Formula; System; Method; Remark; Result
P21/c ZrO2 with 6.25% of the cations replaced by Ti; lattice-matched to the polar phase's (001) plane under +2% biaxial strain, own minimum-energy orientation, cation disorder from a single Zr30Ti2O64 SQS; r²SCAN+rVV10; -; "monoclinic cell angle 99.5 degrees; V/N_cation 34.94 Å3; mean in-plane stress (tensile positive) 0.1 GPa"
amorphous Ta4N5 with one added Ir atom; inserted into the largest voids, then relaxed, average over sites; PBEsol on r²SCAN geometries; "the same calculation in r2SCAN missed its lab check; a learned potential made the glass; the glass settled further at some sites; single hops understate the barrier to diffusion"; "activation energy of the lowest-barrier elementary jump 1.38 eV; solution energy at the transition state of the lowest-barrier hop (bulk Ir reference) 2.13 eV"
gas-phase dissociation AlH2(OH2)⁻ (in loosely held pieces) → AlH(OH2)⁻ (as loosely held pieces) + H; -; ωB97M-V//ωB97X-D3(BJ); not checked against measurements; energy change on dissociation at 0 K 3.07 eV
Pt(MeCp)Me3 adsorbed on Ru(0001), with a quarter layer of O in hcp hollows (2×2); molecularly adsorbed at 0.99 per nm²; r²SCAN+rVV10; partly dissociated, with a bond stretched by over 18%; "sum of the net atomic Bader charges over the adsorbate 0.12 e; Φ(with adsorbate) − Φ(without adsorbate) -1.22 eV"
gas-phase dissociative ionization e⁻ + TiEtCl → TiEt⁺ (rearranged) + Cl + 2 e⁻; -; CCSD(T)//ωB97X-D3(BJ); not checked against measurements; thermochemical onset at 0 K 11.13 eV
gas-phase reaction ZrI3 → ZrI2 + I; -; ωB97M-V//PBE0-D3(BJ); "not checked against measurements; a ground state's spin is unsure"; Δ_rH(298 K) 344.5 kJ/mol
reaction Mo(CO)* → Mo* + CO* on Si-terminated hexagonal MoSi2(10-11); -; RPBE//rev-vdW-DF2; an earlier saddle may be higher; activation energy from the adsorbed reactant 1.36 eV
P-doped 4H-SiC (P6₃mc, 1.3×10²¹ cm⁻³, 2.78% of Si sites substituted); charge-neutral periodic doping, quasicubic site bonded to 4 carbon atoms, cell fixed to the undoped r2SCAN lattice, dopant site symmetry 3m, no spin-orbit interaction; r2SCAN meta-GGA; "the same calculation in HSE06 missed its lab check; another form is close in energy, and other methods may prefer it"; "calculated E_g(charged) − E_g(neutral) for the undoped host with as many extra electrons in jellium -0.012 eV; electron optical effective mass (undoped host, same electron concentration, jellium background) 0.443 m0; Drude plasma frequency of the pristine host with the same electron concentration and a uniform compensating background 2.05 eV"